Task: estimate the DFT-LDA result for AlGaPSb (space group R3m) (-2.25% biaxial strain in the (0001) plane, other dimensions held) (remark: doubtful).
Answer: density of states within about 0.2 eV of the Fermi level 0.036 states/eV per atom

Q: What does DFT-LDA give for CoPtFe<sub>2</sub> (space group I4/mmm)?
A: The density of states within about 0.2 eV of the Fermi level is 1.222 states/eV per atom, the mean Fermi velocity is 2.857 10⁵ m/s, the spin polarisation near the Fermi level is -14.08 % and the largest spin moment on one atom is 2.501 μB.

Q: What does DFT-LDA give for Si<sub>2</sub>CGe (space group P-4m2)?
A: The density of states within about 0.2 eV of the Fermi level is 0.202 states/eV per atom.

Task: estimate the GGA-PBEsol result for FeRuLa<sub>2</sub>Si<sub>2</sub> (space group P-4m2).
Answer: density of states within about 0.2 eV of the Fermi level 0.821 states/eV per atom

Q: What does PW91 give for FeNi (space group P-6m2)?
A: The density of states within about 0.2 eV of the Fermi level is 0.838 states/eV per atom, the mean Fermi velocity is 3.401 10⁵ m/s, the spin polarisation near the Fermi level is -61.60 % and the largest spin moment on one atom is 2.590 μB.
When Fe0.5Ni0.5 (alloy, Fm-3m) is measured, the ordered moment is 2.6 μB (for Fe, neutron diffraction and magnetometry).

Q: What does r²SCAN give for RuCo3 (space group C2/m)?
A: The density of states within about 0.2 eV of the Fermi level is 0.724 states/eV per atom, the mean Fermi velocity is 3.660 10⁵ m/s, the spin polarisation near the Fermi level is -24.42 % and the largest spin moment on one atom is 1.959 μB.

Q: What does GGA-PBE give for Ga2NAs (space group P3m1) (-0.5% biaxial strain in the (10-10) plane)?
A: The density of states within about 0.2 eV of the Fermi level is 0.142 states/eV per atom, the energy relative to the unstrained cell is 0.465 meV/atom and the mean in-plane stress, positive in tension is -0.826 GPa.

Task: estimate the AM05 result for CoSe (space group P6<sub>3</sub>/mmc).
Answer: density of states within about 0.2 eV of the Fermi level 0.950 states/eV per atom and mean Fermi velocity 3.172 10⁵ m/s